Computed values

[DFT-r2SCAN] C3N2Zr8 (R-3m): shear modulus = 89 GPa, Young's modulus = 227 GPa
[DFT-r2SCAN] BiCdO3 (R3): shear modulus = 38 GPa, Young's modulus = 104 GPa
[r²SCAN+rVV10] AgCd2GaTe4 (Cm): shear modulus = 14 GPa, Young's modulus = 38 GPa
[DFT-r2SCAN] monazite-type bismuth orthophosphate (P2_1/c): shear modulus = 49 GPa, Young's modulus = 128 GPa
[r²SCAN+rVV10] PtSr4 (Cmce): shear modulus = 10 GPa, Young's modulus = 24 GPa
[r²SCAN+rVV10] Bi8Pt3Rh (P2/m): shear modulus = 36 GPa, Young's modulus = 95 GPa
[r²SCAN+U] MnIn2F6 (P-1): shear modulus = 27 GPa, Young's modulus = 71 GPa
[DFT-r2SCAN] Mg3Ti2O7 (Cmc21): shear modulus = 89 GPa, Young's modulus = 228 GPa
[DFT-r2SCAN] Al8Fe4La (I4/mmm): shear modulus = 80 GPa, Young's modulus = 192 GPa